{"compound": "orthorhombic SnSi4C2Ge3", "space_group": "Imm2", "method": "r2SCAN meta-GGA", "remark": "without LO-TO splitting", "highest zone-center phonon [cm⁻¹]": 716}
{"compound": "Ti3VIn2", "space_group": "P4/mmm", "system": "at 10 GPa", "method": "HSE06 hybrid DFT", "remark": "without LO-TO splitting", "highest zone-center phonon [cm⁻¹]": 312}
{"compound": "trigonal CdAgCl3", "space_group": "P-31m", "method": "DFT (PBEsol)", "remark": "without LO-TO splitting", "highest zone-center phonon [cm⁻¹]": 252}
{"compound": "orthorhombic In4PAsSb2", "space_group": "Pmm2", "system": "at 1.5 GPa", "method": "DFT (PBEsol)", "remark": "without LO-TO splitting", "highest zone-center phonon [cm⁻¹]": 292}
{"compound": "tetragonal Ti4Pt4In2BiSb", "space_group": "I-4", "system": "ε_[110] = +4.5%, uniaxial", "method": "r2SCAN meta-GGA", "remark": "without LO-TO splitting", "highest zone-center phonon [cm⁻¹]": 255}
{"compound": "tetragonal VGe2", "space_group": "I4/mmm", "method": "HSE06 hybrid DFT", "remark": "without LO-TO splitting", "highest zone-center phonon [cm⁻¹]": 257}
{"compound": "trigonal HfNb2C2N", "space_group": "P3m1", "method": "DFT (PBEsol)", "remark": "without LO-TO splitting", "highest zone-center phonon [cm⁻¹]": 633}
{"compound": "cubic Ti4PdPt3Ge4", "space_group": "P-43m", "method": "PET-MAD-S 1.6 (machine-learned potential)", "remark": "without LO-TO splitting", "highest zone-center phonon [cm⁻¹]": 284}
{"compound": "monoclinic TiCr5", "space_group": "C2/m", "system": "under biaxial strain of -2.4% in the (010) plane, other dimensions fixed", "method": "HSE06 hybrid DFT", "remark": "without LO-TO splitting", "highest zone-center phonon [cm⁻¹]": 407}
{"compound": "monoclinic Ag2ZnSiO4", "space_group": "Pc", "method": "DFT (PBEsol)", "remark": "without LO-TO splitting", "highest zone-center phonon [cm⁻¹]": 900}
{"compound": "tetragonal AgCd2AlTe4", "space_group": "I-42m", "system": "at 1.5 GPa", "method": "DFT (PBEsol)", "remark": "without LO-TO splitting", "highest zone-center phonon [cm⁻¹]": 312}
{"compound": "tetragonal LaY2O4I", "space_group": "P4/mmm", "system": "constrained to the LaSb2O4I lattice", "method": "r2SCAN meta-GGA", "remark": "without LO-TO splitting", "highest zone-center phonon [cm⁻¹]": 552}